First-principles data

| crystal | symmetry | theory | electrons per atom (filled shells, Ba 5p) | band centre from the valence band top (filled shells, Ba 5p) [eV] | electrons per atom (filled shells, La 5d) | band centre from the valence band top (filled shells, La 5d) [eV] | electrons per atom (filled shells, La 4f) | band centre from the valence band top (filled shells, La 4f) [eV] |
|---|---|---|---|---|---|---|---|---|
| LaBaO2Cl | No. 99 | r²SCAN+rVV10 | 5.9 | -10.32 | 1.3 | -1.40 | 0.2 | -0.60 |